Calculated properties

Formula & Space group & Case & Theory & Ionisation energy [eV] & experiment \\
\hline
CoMg$_{5}$O$_{6}$ & C2/m, no. 12 & (131) slab, outermost layer CoMg5O6, subsurface CoMg5O6, from the bulk band edges & hybrid DFT (HSE06) & 5.12 & - \\
Cd$_{4}$CsAs$_{3}$ & P4/mmm, no. 123 & (101) slab, outermost layer half a layer of Cs, subsurface Cd, from the bulk band edges & hybrid DFT (HSE06) & 3.63 & - \\
ordered SrSe$_{0.5}$S$_{0.5}$ & P4/mmm, no. 123 & (001) slab, outermost layer SrS, subsurface SrSe, from the bulk band edges & r²SCAN+rVV10 & 4.56 & - \\
CaMg$_{3}$C$_{4}$O$_{12}$ & R32, no. 155 & (11$\bar{2}$3) slab, outermost layer O (out of 3 O), subsurface half a layer of Mg, C, 2 O, half a layer of O, O, half a layer of C, Mg, 3 O, half a layer of O and C, from the bulk band edges & DFT (r2SCAN) & 7.03 & - \\
GaInMgTe$_{4}$ & I$\bar{4}$, no. 82 & (110) slab, outermost layer half a layer of MgGa, subsurface Te, from the bulk band edges & r²SCAN+rVV10 & 5.65 & - \\
In$_{2}$CuAsTe$_{2}$ & I$\bar{4}$m2, no. 119 & (116) slab, outermost layer Te, subsurface CuIn$_{2}$As, from the bulk band edges & hybrid DFT (HSE06) & 5.11 & - \\
MnBaB$_{2}$O$_{5}$ & P2$_{1}$/c, no. 14 & (11$\bar{1}$) slab, outermost layer half a layer of Ba, subsurface O, from the bulk band edges & r²SCAN+U & 3.56 & - \\
AgSbTeO$_{6}$ & P$\bar{3}$1c, no. 163 & (11$\bar{2}$4) slab, outermost layer O, subsurface AgSbTeO$_{4}$, from the bulk band edges & DFT (r2SCAN) & 6.19 & - \\
Ba2SeS & R-3m & (10-17) surface, ending in half a plane of S over Ba, from the bulk band edges & hybrid DFT (HSE06) & 5.10 & - \\
RuCuF$_{7}$ & Imma, no. 74 & (101) slab, outermost layer 2 F, subsurface 2 F and 2 F, from the bulk band edges & hybrid DFT (HSE06) & 10.51 & - \\
SnPb$_{3}$Te$_{4}$ & Pm$\bar{3}$m, no. 221 & (100) slab, outermost layer Pb$_{2}$Te$_{2}$, subsurface PbSnTe$_{2}$, from the bulk band edges & r²SCAN+rVV10 & 3.77 & - \\
Li2ZnSiO4 & Pmn21 & (120) surface, ending in Li over O, Zn, half a plane of O and LiO, from the bulk band edges & hybrid DFT (HSE06) & 7.11 & - \\
calcium ferrite & Pnma, no. 62 & (001) slab, outermost layer O, subsurface O and Ca, from the bulk band edges & hybrid DFT (HSE06) & 6.50 & - \\
RhSbP & P21/c & (001) surface, ending in Sb over P, from the bulk band edges & DFT (r2SCAN) & 4.92 & - \\
Sn$_{2}$TiO$_{6}$ & P4$_{2}$/mnm, no. 136 & (101) slab, outermost layer half a layer of Ti, subsurface O, from the bulk band edges & hybrid DFT (HSE06) & 8.34 & - \\
Cu2ZnSnS4 & Pmn21 & (210) surface, ending in Cu2ZnSnS4 over Cu2ZnSnS4, from the bulk band edges & hybrid DFT (HSE06) & 5.87 & Cu2ZnSnS4 (I-4): ionisation energy 5.28 eV (single crystal, XPS) \\
BiAuNa$_{2}$ & Cmcm, no. 63 & (310) slab, outermost layer Bi, subsurface Na, from the bulk band edges & hybrid DFT (HSE06) & 3.75 & - \\
Li$_{5}$NBr$_{2}$ & Immm, no. 71 & (100) slab, outermost layer Li$_{5}$NBr$_{2}$, subsurface Li$_{5}$NBr$_{2}$, from the bulk band edges & hybrid DFT (HSE06) & 4.87 & - \\
Ca2Zr7O16 & R-3 & (11-23) surface, ending in 5 O over 3 O, from the bulk band edges & DFT (r2SCAN) & 6.85 & - \\
BeZnS$_{2}$ & Pna2$_{1}$, no. 33 & (110) slab, outermost layer BeS, subsurface BeS, from the bulk band edges & hybrid DFT (HSE06) & 7.00 & - \\
FeCu$_{2}$GeSe$_{4}$ & I$\bar{4}$2m, no. 121 & (101) slab, outermost layer half a layer of Ge, subsurface Se, from the bulk band edges & DFT (r2SCAN) & 5.42 & - \\
KVO3 & Pbcm & (010) surface, ending in O over K, from the bulk band edges & DFT (r2SCAN) & 7.05 & - \\
ordered inverse spinel magnesium orthotitanate & - & (100) slab, outermost layer 2 O, subsurface 2 Ti, from the bulk band edges & DFT (r2SCAN) & 7.38 & - \\
Sn$_{3}$Sr$_{14}$As$_{12}$ & R3, no. 146 & (11$\bar{2}$0) slab, outermost layer As, subsurface Sr, from the bulk band edges & r²SCAN+rVV10 & 3.87 & - \\